Relaxed structures from a DFT study of a Si vacancy near the interface of HfSiO4 on Si(001)

They can include metastable forms and reference structures, such as a clean host or a free molecule. Learned potentials proposed many of the starting structures, and made any amorphous part.

A periodic cell (H4Hf19O88Si122), relaxed in r2SCAN:
233
Lattice="10.8885 0 0 0 10.8885 0 -1.2979 0.0441 32.6726" pbc="T T T"
O 9.284 1.413 0.138
O 1.257 3.92 0.066
O 3.633 6.804 0.089
Si 4.86 5.75 0.433
Si 5.652 10.219 0.414
Si 0.287 5.194 0.465
Si 8.136 2.48 0.632
Si 7.473 8.629 0.609
Si 10.385 0.33 0.7
Si 2.328 2.858 0.745
Si 2.574 7.909 0.711
Si 9.373 4.149 1.743
Si 6.522 1.203 1.765
Si 6.505 6.842 1.782
Si 3.883 9.504 1.846
Si 3.895 4.119 1.907
Si 9.229 9.542 1.886
Si 1.093 1.387 2.05
Si 1.147 6.702 2.063
Si 7.944 5.466 3.099
Si 5.246 2.655 3.163
Si 10.609 8.148 3.235
Si 2.526 10.863 3.241
Si 10.635 2.817 3.301
Si 5.179 8.12 3.27
Si 7.901 10.884 3.288
Si 2.558 5.402 3.388
Si 6.63 4.052 4.513
Si 3.873 1.35 4.603
Si 9.288 1.386 4.612
Si 9.255 6.784 4.588
Si 1.148 9.493 4.585
Si 6.556 9.488 4.629
Si 1.142 4.07 4.698
Si 3.892 6.792 4.699
Si -0.205 10.889 5.938
Si 2.508 2.681 6.006
Si 7.952 2.733 5.973
Si 5.287 5.395 5.957
Si 10.647 5.455 5.987
Si 7.928 8.136 5.988
Si 2.505 8.161 6
Si 5.217 10.862 5.986
Si 6.613 1.333 7.319
Si 3.902 4.055 7.324
Si 1.147 6.796 7.341
Si 9.331 9.513 7.306
Si 1.146 1.32 7.37
Si 9.32 4.069 7.367
Si 6.603 6.757 7.374
Si 3.863 9.51 7.386
Si -0.202 2.7 8.74
Si 5.249 2.672 8.668
Si 2.536 5.432 8.678
Si 7.968 5.41 8.746
Si 5.242 8.13 8.742
Si -0.193 8.169 8.682
Si 7.993 10.871 8.691
Si 2.499 10.862 8.757
Si 9.368 6.803 10.046
Si 3.915 1.342 10.066
Si 9.331 1.321 10.119
Si 6.594 3.993 10.058
Si 1.216 4.066 10.068
Si 3.858 6.768 10.11
Si 1.128 9.493 10.116
Si 6.647 9.512 10.071
Si 2.6 2.716 11.44
Si 5.225 5.327 11.407
Si -0.147 5.452 11.396
Si 8.041 8.159 11.422
Si 5.276 10.874 11.428
Si 7.919 2.647 11.475
Si 2.506 8.162 11.487
Si -0.195 10.859 11.52
Si 6.677 6.677 12.617
Si 9.37 4.05 12.675
Si 1.311 1.32 12.791
Si 3.935 9.534 12.8
Si 6.549 1.302 12.925
Si 3.93 4.01 12.92
Si 1.15 6.792 12.858
Si 9.303 9.515 12.923
Si 5.304 7.984 13.918
Si -0.151 2.676 13.97
Si 8.014 5.385 14.027
Si 2.541 5.42 14.192
Si 2.751 0.101 14.282
Si -0.152 8.193 14.276
Si 7.814 10.781 14.333
Si 5.265 2.655 14.429
Si 9.394 1.353 15.343
Si 1.09 4.057 15.413
Si 6.784 4.061 15.546
Si 4.009 6.753 15.453
Si 9.145 6.864 15.459
Si 1.41 9.558 15.535
Si 6.3 9.255 15.596
Si 3.932 1.504 16.137
O 4.79 9.716 16.236
Si -0.426 5.354 16.598
Si 3.438 8.749 16.571
Si 0.018 0.166 16.664
Si 5.705 5.758 16.696
Si 8.501 2.979 16.784
Si 7.295 7.507 16.879
Si 1.992 2.569 16.994
O 9.517 4.196 17.301
O 0.902 1.359 17.441
O 4.702 1.167 17.662
O 0.39 6.317 17.672
H 10.121 10.283 17.66
O 8.203 2.09 18.088
H 5.273 5.39 18.07
O 3.335 8.807 18.197
O 2.226 3.172 18.48
O 7.541 7.556 18.504
Si 4.504 1.142 19.281
Hf 0.361 7.124 19.4
O 2.927 0.701 19.593
O -0.36 0.51 19.823
O 9.782 8.607 19.753
Hf 8.762 1.76 19.948
Hf 1.396 2.175 20.03
O 4.919 2.519 20.024
O 9.697 5.923 20.017
O 1.202 9.159 19.959
Hf 3.231 9.502 20.036
O 7.428 0.426 20.208
O -0.245 3.328 20.215
O 5.091 10.686 20.177
O 4.216 5.138 20.311
O 1.854 6.351 20.309
Hf 8.098 7.381 20.374
Si -0.246 9.868 20.391
O 8.182 3.668 20.458
Si 9.556 4.423 20.766
O 3.993 7.821 20.814
Si 4.168 3.645 20.959
Si 3.328 6.317 20.988
O 2.628 3.222 21.137
O 7.459 9.085 21.219
Si 6.469 10.477 21.329
O 6.94 6.279 21.626
O 1.257 1.097 21.962
O -0.496 9.881 21.982
O 9.232 1.65 22.088
O 2.952 9.897 22.114
O 9.773 4.828 22.32
O 9.145 7.464 22.349
O 4.913 3.841 22.424
O 6.756 0.708 22.53
O 5.563 9.386 22.485
O 3.289 6.29 22.582
Si 2.522 0.431 22.794
O 3.744 1.418 22.954
Si 7.906 1.716 23.096
Hf 7.146 8.137 23.15
Si 9.502 6.146 23.243
Hf 3.915 8.159 23.16
Hf -0.302 0.39 23.293
Hf 6.475 5.089 23.298
O 7.325 3.196 23.365
O 5.565 7.046 23.76
O 1.92 8.041 23.969
O 8.098 6.016 24.075
O 1.71 0.135 24.175
Hf 4.52 2.751 24.18
O -0.098 6.248 24.184
O 8.76 0.983 24.315
O 7.649 9.213 24.655
Si 1.224 6.857 24.864
O -0.362 10.002 24.909
O 5.696 1.408 24.954
O 5.554 4.468 25.135
O 3.878 9.162 25.059
O 2.313 5.708 25.224
O 2.955 3.17 25.311
Hf 1.679 9.454 25.71
Hf 8.763 10.332 25.784
Si 2.45 4.428 26.2
O 0.875 7.718 26.189
Si 5.85 1.134 26.52
Si 4.465 9.261 26.576
O 7.364 0.701 26.926
O 9.757 1.168 26.938
O 1 4.275 26.938
O 4.981 10.744 26.912
O 5.591 8.17 27.003
Hf 5.649 4.448 27.186
O 1.103 10.597 27.222
O 5.52 2.517 27.259
O 3.523 4.643 27.431
O 3.111 9.128 27.446
O 8.916 9.186 27.391
O 7.571 4.704 27.716
Si 0.132 0.771 27.813
O 1.081 2.002 28.367
O 5.143 6.147 28.609
Si 5.745 7.66 28.562
Hf 8.339 1.09 28.678
Hf 0.547 4.079 28.781
O 9.513 3.198 28.875
O 7.328 7.678 28.95
Si 8.421 8.888 28.892
O 3.519 0.843 28.996
Si 8.594 4.593 28.966
O -0.974 5.603 29.044
O -0.651 0.314 29.192
Si 2.286 1.683 29.522
O 5.207 3.809 29.548
O 4.856 8.577 29.528
O 7.785 10.256 29.469
O 1.572 5.699 29.643
Hf 3.307 9.787 29.635
Hf 3.638 5.041 29.687
O 7.112 2.074 29.777
O -1.136 8.498 29.809
O 2.374 3.292 29.858
O 1.584 8.757 29.883
O 7.678 4.555 30.313
Si 6.506 3.404 30.432
Hf 0.134 6.998 30.384
O 1.577 0.626 30.544
Hf 0.172 10.077 30.709
O 3.85 10.247 31.537
O 3.969 5.368 31.573
O -0.95 6.064 31.726
H 6.614 8.268 31.916
O 6.121 3.182 31.979
O 0.422 8.393 32.038
O -1.011 10.766 32.059
H 1.726 2.196 32.32

A periodic cell (H4Hf19O88Si122), relaxed in r2SCAN:
233
Lattice="10.8885 0 0 0 10.8885 0 -1.2979 0.0441 32.6726" pbc="T T T"
O 9.298 1.418 0.144
O 1.258 3.921 0.076
O 3.644 6.811 0.097
Si 4.87 5.755 0.417
Si 5.653 10.22 0.392
Si 0.295 5.205 0.452
Si 8.149 2.488 0.627
Si 7.477 8.633 0.603
Si 10.4 0.332 0.692
Si 2.334 2.862 0.746
Si 2.579 7.918 0.699
Si 9.381 4.159 1.74
Si 6.527 1.209 1.75
Si 6.508 6.849 1.78
Si 3.888 9.511 1.839
Si 3.903 4.128 1.9
Si 9.235 9.549 1.879
Si 1.099 1.392 2.053
Si 1.152 6.713 2.054
Si 7.946 5.473 3.097
Si 5.252 2.661 3.154
Si 10.612 8.155 3.229
Si 2.532 10.867 3.242
Si 7.906 0.004 3.277
Si 10.639 2.825 3.3
Si 5.181 8.129 3.268
Si 2.562 5.412 3.379
Si 6.628 4.06 4.511
Si 3.879 1.36 4.599
Si 9.287 1.395 4.609
Si 9.256 6.794 4.583
Si 1.147 9.499 4.585
Si 6.564 9.5 4.623
Si 1.146 4.081 4.694
Si 3.889 6.802 4.698
Si -0.207 0.009 5.938
Si 2.511 2.691 6.003
Si 7.95 2.74 5.972
Si 5.282 5.403 5.958
Si 10.647 5.465 5.983
Si 7.931 8.146 5.986
Si 2.498 8.166 6.004
Si 5.226 10.877 5.983
Si 6.612 1.35 7.331
Si 3.896 4.066 7.33
Si 9.329 9.524 7.31
Si 1.148 1.331 7.365
Si 9.319 4.079 7.36
Si 1.136 6.801 7.351
Si 6.601 6.768 7.37
Si 3.869 9.522 7.371
Si -0.203 2.713 8.732
Si 5.246 2.695 8.684
Si 2.52 5.431 8.692
Si 7.965 5.42 8.743
Si 5.231 8.138 8.735
Si -0.198 8.184 8.697
Si 2.518 10.879 8.743
Si 7.988 10.877 8.699
Si 9.339 1.333 10.111
Si 3.906 1.363 10.079
Si 6.588 4.026 10.076
Si 1.2 4.061 10.09
Si 3.845 6.779 10.106
Si 9.348 6.813 10.052
Si 1.168 9.503 10.101
Si 6.621 9.524 10.072
Si 5.199 5.362 11.428
Si -0.16 5.47 11.405
Si 7.991 8.158 11.427
Si 5.255 10.884 11.447
Si 2.587 2.713 11.479
Si 7.917 2.655 11.464
Si 2.52 8.171 11.507
Si -0.136 10.886 11.483
Si 9.351 4.063 12.666
Si 6.597 6.732 12.683
Si 9.372 9.506 12.802
Si 1.34 1.29 12.86
Si 6.538 1.319 12.916
Si 3.913 4.03 12.938
Si 1.158 6.794 12.868
Si 3.928 9.554 12.851
Si -0.131 2.721 13.956
Si 7.94 5.366 14.012
Si 5.286 8.099 14.096
Si 2.555 5.465 14.244
Si -0.192 8.191 14.241
Si 7.984 10.842 14.195
Si 5.224 2.653 14.429
Si 2.725 10.893 14.413
Si 9.4 1.427 15.315
Si 1.053 4.107 15.419
Si 9.068 6.885 15.368
Si 6.852 9.185 15.445
Si 6.698 4.08 15.553
Si 3.941 6.859 15.588
Si 1.259 9.495 15.618
Si 3.911 1.51 16.163
Si -0.535 5.349 16.613
Si -0.08 0.197 16.675
Si 5.649 5.782 16.748
Si 8.387 2.963 16.768
Si 1.941 2.586 16.997
Si 7.293 7.469 16.951
Si 2.858 8.419 17.037
O 9.387 4.194 17.243
O 0.863 1.366 17.407
O 4.733 1.228 17.624
O 0.203 6.258 17.698
H 9.966 10.38 17.668
O 3.805 9.507 17.808
O 8.148 2.059 18.06
H 5.293 5.404 18.138
O 2.26 7.754 18.413
O 2.2 3.184 18.464
O 7.609 7.569 18.518
Si 4.508 1.126 19.262
Hf 0.54 7.207 19.371
O 2.928 0.714 19.551
O -0.391 0.548 19.818
O 9.861 8.613 19.762
Hf 3.222 9.436 19.803
Hf 8.755 1.802 19.945
Hf 1.391 2.159 20.04
O 4.908 2.525 19.985
O 9.718 5.942 20.013
O 1.222 9.319 20.058
O 5.106 10.678 20.135
O 7.436 0.451 20.192
O -0.247 3.325 20.182
O 4.118 5.133 20.267
O 8.196 3.707 20.424
Hf 8.207 7.374 20.401
Si -0.258 9.919 20.425
O 1.679 6.256 20.613
Si 9.583 4.458 20.734
O 3.905 7.79 20.698
Si 4.151 3.644 20.925
Si 3.252 6.3 21.008
O 2.622 3.196 21.138
O 7.513 9.101 21.198
Si 6.485 10.474 21.291
O 6.969 6.31 21.617
O 1.266 1.073 21.924
O -0.581 9.934 22.004
O 3.028 9.894 22.011
O 9.221 1.694 22.081
O 9.788 4.807 22.309
O 4.919 3.858 22.373
O 9.181 7.462 22.37
O 5.594 9.37 22.433
O 6.762 0.693 22.515
O 3.432 6.305 22.596
Si 2.559 0.393 22.716
O 3.75 1.416 22.927
Si 7.89 1.725 23.084
Hf 3.944 8.203 23.109
Hf 7.183 8.16 23.131
Si 9.529 6.119 23.237
Hf -0.289 0.435 23.288
Hf 6.459 5.136 23.272
O 7.256 3.184 23.362
O 5.616 7.088 23.771
O 1.943 8.042 23.928
O 1.744 0.094 24.103
Hf 4.57 2.74 24.123
O 8.118 5.982 24.059
O -0.071 6.225 24.18
O 8.762 1.008 24.306
O 7.665 9.233 24.649
Si 1.254 6.859 24.832
O -0.34 10.045 24.907
O 5.703 1.387 24.95
O 3.894 9.177 25.04
O 5.561 4.487 25.122
O 2.346 5.718 25.209
O 3.01 3.18 25.272
Hf 1.69 9.469 25.662
Hf 8.774 10.355 25.766
Si 2.489 4.425 26.166
O 0.899 7.732 26.151
Si 5.86 1.135 26.516
Si 4.481 9.263 26.557
O 7.381 0.713 26.922
O 9.778 1.186 26.929
O 1.037 4.262 26.906
O 5.004 10.739 26.922
O 5.603 8.166 26.986
Hf 5.67 4.452 27.147
O 1.141 10.619 27.189
O 5.543 2.523 27.253
O 3.546 4.639 27.418
O 3.132 9.126 27.437
O 8.935 9.209 27.38
O 7.591 4.709 27.7
Si 0.157 0.775 27.789
O 1.097 2.006 28.361
Si 5.762 7.66 28.543
O 5.168 6.144 28.596
Hf 8.363 1.098 28.664
Hf 0.572 4.085 28.747
O 9.537 3.208 28.861
Si 8.613 4.6 28.948
O 7.344 7.69 28.933
Si 8.437 8.9 28.875
O 3.527 0.843 28.996
O -0.955 5.613 29.027
O -0.626 0.308 29.169
Si 2.296 1.688 29.519
O 4.872 8.57 29.519
O 7.808 10.267 29.466
O 5.22 3.804 29.559
O 1.59 5.706 29.622
Hf 3.321 9.777 29.593
Hf 3.663 5.04 29.662
O 7.143 2.079 29.78
O 2.388 3.298 29.849
O -1.122 8.502 29.796
O 1.591 8.762 29.864
O 7.699 4.565 30.299
Si 6.531 3.41 30.423
Hf 0.147 7 30.355
O 1.581 0.642 30.549
Hf 0.187 10.084 30.692
O 3.853 10.238 31.521
O 3.978 5.379 31.561
O -0.932 6.069 31.715
H 6.622 8.262 31.916
O 6.149 3.196 31.975
O 0.438 8.398 32.025
O -0.994 10.768 32.056
H 1.73 2.197 32.323

A periodic cell (H4Hf19O88Si122), relaxed in r2SCAN:
233
Lattice="10.8885 0 0 0 10.8885 0 -1.2979 0.0441 32.6726" pbc="T T T"
O 9.243 1.431 0.142
O 1.206 3.938 0.072
O 3.59 6.816 0.076
Si 4.823 5.772 0.441
Si 0.252 5.225 0.461
Si 5.623 10.249 0.453
Si 8.102 2.504 0.634
Si 7.429 8.652 0.628
Si 10.347 0.349 0.693
Si 2.549 7.928 0.729
Si 2.281 2.883 0.753
Si 9.326 4.184 1.737
Si 6.481 1.242 1.771
Si 6.45 6.873 1.799
Si 3.846 4.147 1.91
Si 3.839 9.532 1.862
Si 9.188 9.569 1.887
Si 1.04 1.411 2.049
Si 1.103 6.728 2.066
Si 7.888 5.49 3.098
Si 5.193 2.684 3.163
Si 10.557 8.172 3.231
Si 2.462 10.887 3.242
Si 7.855 0.026 3.284
Si 10.579 2.845 3.294
Si 5.123 8.151 3.287
Si 2.506 5.428 3.39
Si 6.565 4.087 4.512
Si 3.806 1.384 4.591
Si 9.224 1.423 4.608
Si 9.193 6.816 4.579
Si 1.079 9.521 4.583
Si 6.499 9.533 4.627
Si 1.081 4.098 4.689
Si 3.823 6.826 4.705
Si 10.61 0.032 5.929
Si 5.139 0.013 5.974
Si 2.448 2.718 5.996
Si 7.88 2.764 5.966
Si 5.218 5.431 5.957
Si 10.581 5.481 5.972
Si 2.423 8.19 6
Si 7.861 8.169 5.975
Si 1.088 1.348 7.34
Si 6.503 1.396 7.306
Si 3.818 4.11 7.325
Si 9.251 4.102 7.348
Si 1.057 6.827 7.337
Si 9.24 9.556 7.295
Si 6.533 6.8 7.363
Si 3.793 9.537 7.369
Si 7.852 0.016 8.648
Si -0.261 2.727 8.694
Si 5.164 2.753 8.682
Si 2.453 5.485 8.689
Si 7.897 5.451 8.722
Si -0.296 8.196 8.666
Si 5.152 8.152 8.736
Si 2.439 10.895 8.729
Si 3.828 1.394 10.049
Si 9.21 1.363 10.004
Si 1.133 4.095 10.046
Si 9.256 6.843 10.046
Si 6.507 4.101 10.072
Si 3.786 6.807 10.146
Si 1.068 9.505 10.055
Si 6.518 9.552 10.066
Si -0.363 10.841 11.332
Si 5.178 0.064 11.435
Si 2.51 2.749 11.431
Si 7.874 2.721 11.387
Si -0.23 5.488 11.36
Si 7.869 8.168 11.417
Si 5.153 5.4 11.51
Si 2.435 8.23 11.502
Si 1.008 1.355 12.556
Si 9.219 4.169 12.644
Si 6.584 1.359 12.826
Si 1.121 6.762 12.817
Si 6.47 6.873 12.813
Si 9.242 9.486 12.794
Si 3.773 9.702 12.85
Si 3.905 3.955 12.971
Si -0.286 2.758 13.848
Si 2.234 0.167 14.124
Si 7.889 5.471 14.07
Si -0.309 8.088 14.14
Si 2.533 5.424 14.193
Si 5.125 8.317 14.177
Si 7.866 10.809 14.173
Si 5.37 2.576 14.44
Si 9.307 1.419 15.246
Si 1.183 3.861 15.303
Si 1.065 9.488 15.39
Si 9.178 6.79 15.501
Si 6.695 4.141 15.598
Si 3.85 6.882 15.562
Si 6.358 9.705 15.685
Si 2.123 1.745 15.999
Si 5.027 0.961 16.442
Si -0.176 0.15 16.59
Si -0.357 5.125 16.564
Si 5.666 5.943 16.713
O 3.532 1.589 16.781
Si 8.394 2.939 16.768
Si 2.71 8.544 16.814
Si 7.324 7.677 16.885
O 1.027 1.206 17.173
O 9.473 4.088 17.244
O 3.716 9.619 17.581
O 0.515 5.848 17.717
H 9.949 10.441 17.707
O 5.542 1.093 18.016
O 8.236 2.014 18.075
H 5.325 5.599 18.117
O 1.944 8.1 18.209
O 7.67 7.634 18.496
Hf 0.605 7.019 19.235
O 3.184 0.855 19.487
Si 4.845 1.127 19.476
Hf 3.3 9.488 19.571
O 10.077 8.52 19.785
O -0.314 0.48 19.855
Hf 8.823 1.719 19.93
O 9.79 5.848 19.949
O 4.101 7.769 20.02
O -0.064 3.224 20.125
O 7.478 0.404 20.238
Hf 1.452 1.875 20.163
O 5.153 2.519 20.233
O 4.329 5.104 20.233
O 1.446 9.54 20.235
Hf 8.287 7.319 20.344
O 5.175 10.597 20.319
O 8.35 3.622 20.438
O 1.928 6.253 20.386
Si -0.115 9.842 20.48
Si 9.747 4.364 20.687
Si 3.512 6.429 20.724
O 2.705 3.187 20.855
Si 4.249 3.666 20.973
O 7.646 9.033 21.217
Si 6.592 10.373 21.356
O 7.057 6.265 21.612
O 1.383 1.021 21.969
O -0.506 9.895 22.047
O 9.3 1.639 22.111
O 3.201 9.843 22.185
O 10.003 4.738 22.252
O 3.646 6.635 22.301
O 9.305 7.369 22.327
O 4.844 3.943 22.486
O 5.738 9.248 22.483
O 6.864 0.572 22.586
Si 2.684 0.339 22.822
O 3.785 1.472 22.945
Si 7.959 1.66 23.102
Hf 7.342 8.044 23.139
Si 9.671 6.032 23.188
Hf 6.524 5.106 23.294
Hf 4.095 8.278 23.285
Hf -0.235 0.377 23.357
O 7.238 3.09 23.353
O 5.758 7.009 23.859
O 8.258 5.865 24.005
O 2.064 8.019 24.03
O 1.8 0.09 24.174
Hf 4.644 2.732 24.212
O 0.041 6.189 24.166
O 8.833 0.974 24.343
O 7.806 9.151 24.64
Si 1.333 6.828 24.876
O 5.676 1.275 25.006
O -0.281 10.004 24.965
O 5.639 4.447 25.165
O 2.435 5.677 25.204
O 3.976 9.236 25.16
O 3.063 3.143 25.333
Hf 1.739 9.427 25.75
Hf 8.816 10.311 25.81
Si 2.538 4.405 26.203
O 0.945 7.675 26.203
Si 5.892 1.101 26.577
Si 4.523 9.277 26.691
O 7.424 0.683 26.934
O 9.814 1.167 26.946
O 1.077 4.273 26.923
O 5.65 8.176 27.071
O 5.042 10.74 27.096
Hf 5.708 4.45 27.212
O 1.173 10.608 27.24
O 5.603 2.517 27.266
O 3.586 4.642 27.449
O 8.951 9.16 27.41
O 3.146 9.099 27.51
O 7.623 4.727 27.738
Si 0.187 0.774 27.824
O 1.12 2.014 28.387
Si 5.791 7.662 28.631
Hf 8.393 1.101 28.687
O 5.184 6.154 28.654
Hf 0.596 4.1 28.769
O 9.562 3.21 28.882
Si 8.462 8.891 28.919
Si 8.643 4.604 28.989
O 7.372 7.681 29.018
O 3.532 0.852 29.056
O -0.926 5.614 29.057
O -0.606 0.31 29.194
O 5.245 3.814 29.543
O 7.831 10.269 29.476
Si 2.3 1.699 29.568
O 1.614 5.72 29.637
O 4.894 8.582 29.587
Hf 3.673 5.051 29.702
Hf 3.338 9.791 29.678
O 7.156 2.08 29.782
O -1.091 8.511 29.826
O 2.398 3.312 29.881
O 1.611 8.776 29.928
O 7.72 4.554 30.331
Si 6.54 3.408 30.433
Hf 0.176 7.017 30.404
O 1.573 0.667 30.598
Hf 0.187 10.101 30.745
O 3.97 5.386 31.592
O 3.84 10.267 31.572
O -0.947 6.096 31.725
H 6.554 8.292 31.931
O 6.109 3.196 31.967
O -1.047 10.793 32.05
O 0.402 8.427 32.063
H 1.686 2.224 32.332

A periodic cell (H4Hf19O88Si122, charge -1, net moment 1 μB), relaxed in r2SCAN:
233
Lattice="10.8885 0 0 0 10.8885 0 -1.2979 0.0441 32.6726" pbc="T T T"
O 9.299 1.424 0.142
O 1.252 3.92 0.071
O 3.643 6.81 0.077
Si 0.298 5.211 0.442
Si 4.873 5.757 0.404
Si 5.656 10.226 0.395
Si 8.154 2.496 0.627
Si 7.476 8.641 0.601
Si 10.399 0.337 0.691
Si 2.331 2.867 0.743
Si 2.587 7.916 0.701
Si 6.523 1.222 1.74
Si 9.379 4.173 1.732
Si 6.501 6.858 1.771
Si 3.885 9.52 1.833
Si 3.898 4.14 1.89
Si 9.231 9.558 1.873
Si 1.093 1.401 2.048
Si 1.148 6.719 2.046
Si 5.244 2.673 3.14
Si 7.938 5.483 3.085
Si 10.606 8.164 3.218
Si 2.523 10.874 3.231
Si 7.897 0.016 3.266
Si 10.632 2.838 3.29
Si 5.174 8.14 3.26
Si 2.554 5.42 3.37
Si 6.613 4.076 4.496
Si 3.865 1.377 4.58
Si 9.271 1.413 4.595
Si 9.242 6.809 4.568
Si 1.132 9.514 4.572
Si 6.549 9.519 4.611
Si 1.134 4.096 4.684
Si 3.874 6.818 4.685
Si -0.226 0.026 5.92
Si 5.266 5.421 5.941
Si 5.208 0.01 5.963
Si 2.497 2.705 5.985
Si 7.93 2.757 5.955
Si 10.63 5.482 5.966
Si 2.48 8.183 5.988
Si 7.914 8.163 5.968
Si 1.125 1.353 7.343
Si 6.585 1.375 7.314
Si 3.874 4.087 7.308
Si 9.293 4.101 7.339
Si 1.111 6.825 7.332
Si 3.846 9.55 7.346
Si 9.304 9.545 7.291
Si 6.58 6.792 7.35
Si 2.488 0.011 8.718
Si 7.957 0.011 8.676
Si -0.232 2.734 8.704
Si 5.223 2.727 8.668
Si 7.943 5.447 8.72
Si 2.494 5.452 8.664
Si -0.228 8.203 8.676
Si 5.207 8.17 8.705
Si 3.873 1.391 10.046
Si 9.316 6.839 10.038
Si 9.305 1.36 10.08
Si 1.157 4.095 10.059
Si 6.561 4.068 10.058
Si 3.815 6.815 10.062
Si 1.127 9.533 10.074
Si 6.595 9.545 10.053
Si 5.221 0.028 11.405
Si 2.54 2.744 11.429
Si 7.897 2.692 11.433
Si 5.181 5.434 11.392
Si -0.197 5.496 11.393
Si 7.965 8.18 11.413
Si 2.472 8.184 11.458
Si -0.195 10.901 11.455
Si 9.307 4.103 12.667
Si 6.561 6.791 12.699
Si 1.26 1.336 12.8
Si 3.858 4.108 12.844
Si 9.315 9.54 12.807
Si 3.888 9.553 12.775
Si 6.527 1.347 12.86
Si 1.11 6.838 12.853
Si -0.181 2.749 13.958
Si 7.894 5.403 14.023
Si 5.265 8.191 14.076
Si 2.525 5.514 14.208
Si -0.25 8.213 14.247
Si 7.89 10.827 14.182
Si 5.188 2.744 14.266
Si 2.623 10.87 14.271
Si 9.325 1.42 15.271
Si 0.982 4.202 15.401
Si 9.039 6.891 15.413
Si 6.622 4.098 15.547
Si 3.93 6.92 15.514
Si 6.559 9.44 15.586
Si 1.228 9.526 15.618
Si 3.766 1.542 15.762
Si -0.649 5.337 16.606
Si -0.121 0.251 16.652
Si 8.297 2.909 16.748
Si 5.639 5.877 16.709
Si 1.9 2.577 16.764
Si 7.287 7.586 16.909
Si 2.821 8.38 17.024
O 9.301 4.134 17.19
O 4.53 1.379 17.291
O 0.805 1.469 17.376
H 9.957 10.463 17.691
O 0.014 6.141 17.798
O 3.725 9.421 17.891
O 8.112 2.014 18.065
H 5.231 5.501 18.087
O 2.173 7.448 18.166
O 2.605 2.941 18.26
O 7.603 7.633 18.507
Si 3.895 1.918 18.685
Hf 0.6 7.199 19.322
O 2.966 0.832 19.509
O 4.838 2.753 19.703
O 9.933 8.608 19.767
O -0.304 0.532 19.858
Hf 8.761 1.736 19.929
Hf 3.505 9.645 19.9
O 9.683 5.919 20.048
O 1.359 9.311 19.971
O -0.198 3.334 20.122
Hf 1.33 2.065 20.16
O 7.527 0.368 20.267
O 4.087 5.24 20.254
Hf 8.248 7.386 20.371
Si -0.109 9.868 20.412
O 5.234 10.358 20.389
O 8.229 3.631 20.468
Si 9.6 4.433 20.73
O 1.635 6.249 20.658
O 3.83 7.847 20.754
Si 4.163 3.739 20.854
O 2.639 3.223 21.023
Si 3.202 6.361 21.037
O 7.605 9.049 21.334
Si 6.548 10.381 21.36
O 7.021 6.281 21.603
O 1.313 1.107 21.974
O -0.411 9.896 22.002
O 9.259 1.653 22.114
O 3.06 9.921 22.129
O 4.976 3.844 22.279
O 9.858 4.731 22.311
O 9.252 7.405 22.389
O 6.803 0.604 22.579
O 3.434 6.291 22.619
O 5.677 9.244 22.635
Si 2.608 0.419 22.805
O 3.773 1.473 22.93
Si 7.916 1.655 23.106
Hf 3.995 8.173 23.143
Hf 6.494 5.121 23.218
Si 9.597 6.055 23.227
Hf 7.256 8.056 23.198
Hf -0.265 0.386 23.317
O 7.187 3.07 23.412
O 5.659 6.951 23.802
O 8.175 5.893 24.036
O 1.958 8.033 23.967
Hf 4.728 2.717 24.097
O 1.756 0.145 24.172
O -0.019 6.157 24.201
O 8.795 0.946 24.333
O 7.736 9.115 24.737
Si 1.289 6.827 24.852
O -0.304 9.99 24.924
O 5.689 1.274 24.984
O 5.634 4.45 25.131
O 3.908 9.156 25.087
O 3.14 3.179 25.238
O 2.406 5.709 25.227
Hf 1.712 9.428 25.684
Hf 8.81 10.299 25.793
Si 2.571 4.391 26.143
O 0.923 7.689 26.181
Si 5.882 1.079 26.549
Si 4.501 9.232 26.598
O 7.408 0.653 26.938
O 9.807 1.162 26.942
O 1.114 4.202 26.881
O 5.63 8.138 27.011
O 5.025 10.698 27.008
Hf 5.72 4.42 27.136
O 1.16 10.576 27.221
O 5.613 2.488 27.266
O 3.604 4.611 27.418
O 8.986 9.184 27.423
O 3.152 9.081 27.477
O 7.637 4.7 27.697
Si 0.182 0.748 27.805
O 1.123 1.98 28.371
O 5.209 6.118 28.612
Si 5.793 7.635 28.568
Hf 8.39 1.074 28.671
Hf 0.616 4.071 28.718
O 9.58 3.2 28.854
Si 8.657 4.59 28.944
Si 8.464 8.883 28.909
O 3.542 0.82 29.019
O -0.911 5.604 29.015
O 7.373 7.671 28.963
O -0.605 0.292 29.186
Si 2.313 1.67 29.538
O 4.898 8.54 29.545
O 7.83 10.25 29.491
O 5.253 3.778 29.561
O 1.63 5.693 29.599
Hf 3.344 9.748 29.598
Hf 3.701 5.019 29.65
O 7.189 2.066 29.797
O 2.413 3.284 29.848
O -1.098 8.487 29.828
O 1.61 8.744 29.882
O 7.739 4.555 30.294
Hf 0.189 6.99 30.35
Si 6.569 3.402 30.422
O 1.59 0.64 30.577
Hf 0.205 10.075 30.715
O 3.865 10.229 31.523
O 3.992 5.376 31.554
O -0.908 6.068 31.702
H 6.618 8.277 31.91
O 6.168 3.207 31.972
O 0.442 8.399 32.034
O -0.992 10.77 32.057
H 1.731 2.204 32.321
